Computed values

| formula | system | method | remark | smallest pseudocubic lattice constant [Å] | intermediate pseudocubic lattice constant [Å] | longest pseudocubic lattice constant [Å] |
|---|---|---|---|---|---|---|
| tetragonal (P42/nmc) ZrO2 with Ce on 6.25% of the cation sites | clamped to the polar phase's (001) plane at -3% biaxial strain, in its own lowest orientation, one quasi-random Zr30Ce2O64 cell | GGA-PBEsol | not checked against measurements | 4.925 | 5.115 | 5.236 |
| monoclinic (P21/c) HfO2 with La on 12.5% of the cation sites and W on 6.25% of the cation sites | stress-free, one quasi-random Hf26La4W2O64 cell | DFT-LDA | not checked against measurements; the monoclinic phase is strongly distorted | 5.115 | 5.148 | 5.373 |
| Mg-doped monoclinic HfO2 (P21/c) with Mg on 3.12% of cation sites and charge-compensating vacancies on 1.56% of O sites | on a (111) polar-phase template at +2% epitaxial strain, in its own energetically favored orientation, one Hf31MgO63 quasirandom configuration | DFT-LDA | not checked against measurements | 4.892 | 5.041 | 5.259 |
| antipolar o-phase of ZrO2 with space group P 2_1/b 2_1/c 2_1/a (Pbca) | in-plane lattice fixed to the polar phase's (111) plane at +1% biaxial strain, most stable orientation of this phase | r²SCAN | not checked against measurements | 5.076 | 5.117 | 5.297 |
| antipolar Pbca-ZrO2 with 12.5% of the host cations replaced by scandium and 3.12% of the oxygen sites left vacant to compensate | 0 GPa, Zr28Sc4O62 quasirandom supercell, single configuration | r2SCAN+rVV10 | not checked against measurements | 5.043 | 5.110 | 5.219 |
| Ti-doped tetragonal HfO2 (P42/nmc) with 12.5% of the cation sites substituted | on a (001) polar-phase template at +2% epitaxial strain, in its own energetically favored orientation, one Hf28Ti4O64 quasirandom configuration | r2SCAN+rVV10 | not checked against measurements; the tetragonal cell is distorted, and is tetragonal only on average | 4.994 | 5.077 | 5.316 |
| antipolar orthorhombic (Pbca) ZrO2 with Ti on 6.25% of the cation sites | clamped to the polar phase's (001) plane at -2% biaxial strain, in its own lowest orientation, one quasi-random Zr30Ti2O64 cell | r²SCAN | not checked against measurements | 4.951 | 5.182 | 5.251 |
| antipolar Pbca phase of ZrO2 with 6.25% of the cations replaced by Al, another 3.12% by Ge and 1.56% of the O atoms removed for charge compensation | 0 GPa, Zr29Al2GeO63 quasirandom supercell, single configuration | r2SCAN+rVV10 | not checked against measurements | 5.016 | 5.048 | 5.219 |
| monoclinic (P21/c) ZrO2 with N on 3.12% of the anion sites and F on 3.12% of the anion sites | stress-free, Zr32O60N2F2 cell | HSE | not checked against measurements | 5.164 | 5.198 | 5.327 |
| P42/nmc tetragonal HfO2 containing 12.5% gadolinium and 12.5% niobium on the metal sites | 0 GPa, Hf24Gd4Nb4O64 quasirandom supercell, single configuration | DFT-LDA | not checked against measurements | 5.049 | 5.064 | 5.112 |
| antipolar Pbca-Hf0.5Zr0.5O2 with 6.25% of the host cations replaced by lanthanum and 1.56% of the oxygen sites left vacant to compensate | on a (001) polar-phase template at 0% epitaxial strain, in its own energetically favored orientation, one Hf15Zr15La2O63 quasirandom configuration | r²SCAN | not checked against measurements | 5.078 | 5.111 | 5.298 |
| antipolar Pbca-Hf0.5Zr0.5O2 with 9.38% of the host cations replaced by titanium | 0 GPa, Zr15Hf14Ti3O64 quasirandom supercell, single configuration | r2SCAN+rVV10 | not checked against measurements | 4.982 | 5.044 | 5.215 |
| monoclinic (P21/c) ZrO2 with Ca on 9.38% of the cation sites and compensating vacancies on 4.69% of the O sites | stress-free, one quasi-random Zr29Ca3O61 cell | DFT-LDA | not checked against measurements | 5.130 | 5.156 | 5.273 |
| monoclinic (P21/c) ZrO2 with Sn on 6.25% of the cation sites | stress-free, one quasi-random Zr30Sn2O64 cell | HSE | not checked against measurements | 5.148 | 5.181 | 5.338 |
| P42/nmc tetragonal ZrO2 containing 3.12% yttrium and 3.12% niobium on the metal sites | 0 GPa, Zr30YNbO64 quasirandom supercell, single configuration | r2SCAN+rVV10 | not checked against measurements | 5.085 | 5.089 | 5.206 |
| t-phase (P42/nmc) Hf0.5Zr0.5O2 with Y and Ge dopants on 12.5% and 6.25% of the cation sites and compensating vacancies on 3.12% of the O sublattice | 0 GPa, Hf13Zr13Y4Ge2O62 quasirandom supercell, single configuration | HSE | not checked against measurements; the tetragonal cell is distorted, and is tetragonal only on average | 5.096 | 5.112 | 5.173 |
| ZrO2 with the monoclinic P21/c structure and 6.25% cationic substitution by Ge | on a (111) polar-phase template at -2% epitaxial strain, in its own energetically favored orientation, one Zr30Ge2O64 quasirandom configuration | GGA-PBEsol | not checked against measurements; the monoclinic phase is strongly distorted | 5.045 | 5.145 | 5.353 |
| monoclinic (P21/c) ZrO2 with Y on 12.5% of the cation sites and compensating vacancies on 3.12% of the O sites, with the dopants clustered on neighbouring sites | supercell of Zr28Y4O62, σ_ij = 0 for all components | r²SCAN | - | 5.206 | 5.233 | 5.367 |
| P42/nmc tetragonal ZrO2 containing 3.12% yttrium and 3.12% vanadium on the metal sites | 0 GPa, Zr30YVO64 quasirandom supercell, single configuration | DFT-LDA | not checked against measurements | 5.048 | 5.049 | 5.077 |
| C-doped tetragonal HfO2 (P42/nmc) with 3.12% of the cation sites substituted | 0 GPa, Hf31CO64 quasirandom supercell, single configuration | DFT-LDA | not checked against measurements; the tetragonal cell is distorted, and is tetragonal only on average | 5.003 | 5.035 | 5.125 |
| tetragonal (P42/nmc) ZrO2 with N on 3.12% of the anion sites and H on 3.12% of the anion sites | supercell of Zr32O60N2H2, σ_ij = 0 for all components | HSE | not checked against measurements | 5.071 | 5.078 | 5.182 |
| ZrO2:La,Ti (P21/c monoclinic), La on 12.5% and Ti on 6.25% of cation sites, compensating vacancies on 3.12% of O sites | 0 GPa, Zr26La4Ti2O62 quasirandom supercell, single configuration | r²SCAN | not checked against measurements | 5.199 | 5.237 | 5.382 |
| Ti-doped tetragonal HfO2 (P42/nmc) with 6.25% of the cation sites substituted | on a (111) polar-phase template at +2% epitaxial strain, in its own energetically favored orientation, one Hf30Ti2O64 quasirandom configuration | GGA-PBEsol | not checked against measurements; the tetragonal cell is distorted, and is tetragonal only on average | 5.058 | 5.067 | 5.188 |
| tetragonal (P42/nmc) Hf0.5Zr0.5O2 with In on 6.25% of the cation sites and Ta on 6.25% of the cation sites | stress-free, one quasi-random Hf14Zr14In2Ta2O64 cell | DFT-LDA | not checked against measurements | 5.020 | 5.024 | 5.132 |
| polar orthorhombic (Pca21) Hf0.5Zr0.5O2 with Ca on 3.12% of the cation sites and compensating vacancies on 1.56% of the O sites | on a (001) polar-phase template at -2% epitaxial strain, in its own energetically favored orientation, one Zr16Hf15CaO63 quasirandom configuration | DFT-LDA | not checked against measurements | 4.901 | 5.095 | 5.223 |
| tetragonal (P42/nmc) Hf0.5Zr0.5O2 | clamped to the polar phase's (101) plane at +3% biaxial strain, in its own lowest orientation, one quasi-random Hf16Zr16O64 cell | GGA-PBEsol | not checked against measurements; the tetragonal cell is distorted, and is tetragonal only on average | 5.046 | 5.185 | 5.194 |
| antipolar orthorhombic (Pbca) ZrO2 with Sc on 6.25% of the cation sites and compensating vacancies on 1.56% of the O sites | clamped to the polar phase's (111) plane at -1% biaxial strain, in its own lowest orientation, one quasi-random Zr30Sc2O63 cell | r2SCAN+rVV10 | not checked against measurements | 5.016 | 5.086 | 5.231 |
| tetragonal Y:HfO2 (space group P42/nmc) with 12.5% Y on the cation sublattice, 3.12% compensating vacancies on the O sublattice and sequential dopant filling of adjacent cation layers perpendicular to the polar phase's c axis | supercell of Hf28Y4O62, σ_ij = 0 for all components | r²SCAN | not checked against measurements; the tetragonal cell is distorted, and is tetragonal only on average | 5.115 | 5.124 | 5.156 |
| antipolar orthorhombic (Pbca) HfO2 with Gd on 3.12% of the cation sites and F on 1.56% of the anion sites | stress-free, one quasi-random Hf31GdO63F cell | r²SCAN | not checked against measurements | 5.020 | 5.078 | 5.240 |
| monoclinic (P21/c) ZrO2 with Gd on 12.5% of the cation sites and Ta on 12.5% of the cation sites | stress-free, one quasi-random Zr24Gd4Ta4O64 cell | r²SCAN | not checked against measurements | 5.169 | 5.257 | 5.339 |
| tetragonal P42/nmc HfO2 with Ta substituting 6.25% of the cation sites and N substituting 3.12% of the anion sites | 0 GPa, Hf30Ta2O62N2 quasirandom supercell, single configuration | r²SCAN | not checked against measurements; the tetragonal cell is distorted, and is tetragonal only on average | 5.063 | 5.091 | 5.240 |
| La-doped monoclinic HfO2 (P21/c) with La on 6.25% of cation sites and charge-compensating vacancies on 1.56% of O sites | on a (001) polar-phase template at +2% epitaxial strain, in its own energetically favored orientation, one Hf30La2O63 quasirandom configuration | r²SCAN | not checked against measurements | 5.158 | 5.159 | 5.387 |